Calculated properties

r2SCAN+rVV10 run on Pt₂CrSe₆ (C2/m, #12), at T = 300 K (remark: metallic, and in good metals electrons carry most of the heat; the lattice part leaves out scattering by electrons, so may be too high) finished: κL along a in a single 100 nm grain = 1.1 W m⁻¹ K⁻¹, lattice thermal conductivity along the b axis within a single 100 nm grain = 12 W m⁻¹ K⁻¹, κL ∥ c (within one 100 nm grain) = 3.5 W m⁻¹ K⁻¹